DFT results

Crystal & Space group & System & expt. & Theory & Result \\
\hline
ordered Ta$_{0.5}$Nb$_{0.5}$N & P2/m, No. 10 & at 6 GPa & - & LAK & cell volume per atom 11.1 Å³ per atom \\
GaAl2N3 & Cm & Cm order with 39% unlike pairs & - & PET-OMat-S (machine-learned potential) & cell volume per atom 11.0 Å³ per atom \\
LiVO2 & I41/amd & - & LiVO2 (R-3m): density 4.4 g/cm³ & DFT (PBE) & a-axis lattice constant 5.810 angstrom; c 8.349 angstrom; calculated density 4.237 g/cc; mean nearest-neighbour (NN) spacing 2.036 angstrom \\
ordered Sn$_{0.5}$Ge$_{0.5}$ & P6$_{3}$/mmc, No. 194 & - & - & DFT-LDA & calculated density 6.968 g/cc; mean nearest-neighbour (NN) spacing 2.846 angstrom; a-axis lattice constant 3.846 angstrom; c 7.119 angstrom; shortest interatomic distance involving Sn 2.846 angstrom \\